intermetallic Hf4ZrFe5 in P4/mmm, No. 123
functional: DFT-PBEsol
heat of formation: -0.35 eV per atom

indium gallium arsenide (In3GaAs4) in Pm, No. 6
functional: DFT-r2SCAN
lattice parameter a: 6.963 angstrom
b: 4.226 angstrom
length of lattice vector c: 7.339 angstrom

CsAgSiAs2 in C2/m, neutral Ag vacancy, 30-atom cell
functional: DFT-HSE06
theoretical largest energy gap near the Fermi level: 0.857 eV
theoretical E_gap (HOMO-LUMO): 0.050 eV
maximum site-projected spin moment: 0.168 Bohr magnetons

cesium tin antimonide (CsSnSb) in P63mc, No. 186, (11-20) surface plane, 9.0 Å thick
functional: SCAN+rVV10
remark: doubtful: it includes the strain energy of another functional's geometry
surface formation energy: 0.42 J/m2

RhPt2Bi4 in C2/m, (001) surface, 18.2 Å film
functional: vdW-DF2
DOS near E_F (about ±0.2 eV): 0.537 states/eV per atom

Cd5S2Se2Te in Cm, No. 8
functional: Stillinger-Weber (force field)
bulk modulus K: 54 GPa

zirconium antimonide (Zr5Sb3) in P63/mcm, No. 193, neutral antimony self-interstitial (Sb_i), 48-atom simulation cell
functional: r2SCAN+rVV10
DOS near E_F (about ±0.4 eV): 0.700 states/eV per atom

tantalum niobium vanadium carbide (TaNb4VC3) in P3m1, No. 156, substitutional germanium impurity at the carbon site (Ge_C) (next to 3 Nb and 3 V), 1 out of 12
functional: TM
DOS near E_F (about ±0.4 eV): 0.574 states/eV per atom

Sn3Sb2As in I4/mmm, (100) surface, 8.5 Å film
functional: DFT-PBEsol
DOS near E_F (about ±0.2 eV): 0.480 states/eV per atom

Ta2GaC MAX phase in P63/mmc, V substituting for Ta, 1 in 16
functional: DFT-HSE06
substitution energy: 0.21 eV

GaCoB2O6 in R-3, No. 148, neutral vacant oxygen site (Va_O), 40-atom simulation cell
functional: DD-PBE0
theoretical E_gap (HOMO-LUMO): 1.135 eV
net μ_spin per cell: 14 Bohr magnetons
maximum site-projected spin moment: 3.190 Bohr magnetons

A15 IrNb3, substitutional arsenic impurity at the iridium site (As_Ir), 1 out of 8
functional: r2SCAN+SOC
remark: doubtful: it includes the strain energy of another functional's geometry
substitution energy: 0.62 eV

intermetallic SrYPb6 in Fm-3m, No. 225, substitutional tin impurity at the lead site (Sn_Pb), 1 out of 24
functional: MS1
substitution energy: -0.04 eV

gallium aluminum arsenide (GaAl3As4) in I-42m, No. 121, substitutional tin impurity at the aluminum site (Sn_Al) (site 1 of 2), 1 out of 15
functional: DFT-PBEsol
remark: doubtful
substitution energy: 1.55 eV

ZnPS3, neutral vacant phosphorus site (Va_P) in a sheet, 30-atom supercell, referenced to the pure elements
functional: DFT-HSE06
defect formation enthalpy ΔH_f: 2.47 eV

niobium gallium carbide (Nb4GaC3) in P63/mmc, No. 194, substitutional hafnium impurity at the niobium site (Hf_Nb) (3-fold site), 12.5% Hf doping
functional: DFT-r2SCAN
lattice parameter a: 3.162 angstrom
length of lattice vector c: 24.09 angstrom
avg. dopant–NN distance (3 neighbors): 2.220 angstrom
volume change per atom: 1.207 %

strontium indium phosphide (Sr3In2P4) in Pnnm, No. 58, (001) surface plane, 4.3 Å thick
functional: DFT-r2SCAN
VBM depth below vacuum: 3.88 eV

Li3PS3O in Cm, No. 8
functional: DFT-PBEsol
static dielectric constant κ: 8.1

SrCa5Se6 in C2/m, (010) surface, 6.3 Å film
functional: HISS
VBM depth below vacuum: 4.76 eV

hexagonal bromide of Millon's base, substitutional sulfur impurity at the bromine site (S_Br) (11-fold site), 1 out of 8
functional: DFT-PBEsol
net μ_spin per cell: 1 Bohr magnetons
maximum site-projected spin moment: 0.800 Bohr magnetons

intermetallic Ca2Zn3 in Immm, No. 71
functional: DFT-PBEsol
DOS near E_F (about ±0.4 eV): 0.564 states/eV per atom
arithmetic mean of the Voigt and Reuss shear moduli: 26.49 GPa
E_Hill: 66.48 GPa
isotropic Poisson ratio (VRH): 0.255

intermetallic Pt4In in C2/c, No. 15, substitutional zinc impurity at the indium site (Zn_In), 1 out of 6
functional: optB88-vdW
DOS near E_F (about ±0.4 eV): 0.640 states/eV per atom

intermetallic MgCu5 in P6/mmm, No. 191, substitutional zinc impurity at the magnesium site (Zn_Mg), 1 out of 6
functional: DFT-PBEsol
substitution energy: 0.90 eV

lanthanum platinum arsenide (LaPtAs) in I41md, No. 109, (110) surface plane, 7.4 Å thick
functional: r2SCAN+SOC
CBM depth below vacuum: 3.48 eV